First-principles data

rVV10 gives F8IO2Sb (P2_1/c) (at p = 8 GPa) a lowest ω_opt(Γ) (< 0 if imaginary) of 68.30 cm^-1.

PBEsol gives NiCo2CuSn4 (C2/m) a lowest ω_opt(Γ) (< 0 if imaginary) of 89.52 cm^-1.